Simulation summary

| Compound | System | Theory | Remark | Result |
|---|---|---|---|---|
| free-standing (100) ZnO slab (bct, P42/mnm) comprising 6 cation layers | indices based on a 5.5 × 5.5 × 3.3 Å unit cell, 2×1 supercell, coverage of 2 H2O per 36 Å² on each side | r2SCAN+rVV10 | not checked against measurements | mean cation Bader charge in cation layer 1 (counted from the surface, mean of both faces) 1.28 e; mean cation Bader charge in cation layer 2 (counted from the surface, mean of both faces) 1.27 e; mean cation Bader charge in cation layer 3 (counted from the surface, mean of both faces) 1.27 e |
| antipolar o-HfO2 (201) film (Pbca, freestanding, 8 cation layers thick) | indexing cell 10.0 Å × 5.2 Å × 5.0 Å, H2O uptake of 3 per 74 Å² per side | r2SCAN+rVV10 | not checked against measurements; sensitive to the arrangement of H | mean cation Bader charge in cation layer 1 (counted from the face with the higher vacuum level) 2.63 e; mean cation Bader charge in cation layer 2 (counted from the face with the higher vacuum level) 2.66 e; mean cation Bader charge in cation layer 3 (counted from the face with the higher vacuum level) 2.66 e; mean cation Bader charge in cation layer 4 (counted from the face with the higher vacuum level) 2.66 e; mean cation Bader charge in cation layer 5 (counted from the face with the higher vacuum level) 2.66 e; mean cation Bader charge in cation layer 6 (counted from the face with the higher vacuum level) 2.66 e |
| unsupported (100) slab of rutile SnO2 (space group P42/mnm) containing 6 cation layers | 2×1 lateral cell, per face 1 × 3 O taken out and 1 × 2 N put in their place, per 30 Å² cell | r2SCAN+rVV10 | not checked against measurements | mean cation Bader charge in cation layer 1 (counted from the surface, mean of both faces) 2.17 e; mean cation Bader charge in cation layer 2 (counted from the surface, mean of both faces) 2.49 e; mean cation Bader charge in cation layer 3 (counted from the surface, mean of both faces) 2.59 e |
| theta-Al2O3 (001) slab model (space group C2/m, 4 cation layers, no substrate) | pristine surface, indexed using lattice parameters 11.8, 2.9 and 5.6 Å | r2SCAN+rVV10 | not checked against measurements; it may have no barrier to the lower form; only metastable | mean cation Bader charge in cation layer 1 (counted from the face with the higher vacuum level) 2.49 e; mean cation Bader charge in cation layer 2 (counted from the face with the higher vacuum level) 2.50 e; mean cation Bader charge in cation layer 3 (counted from the face with the higher vacuum level) 2.50 e; mean cation Bader charge in cation layer 4 (counted from the face with the higher vacuum level) 2.49 e |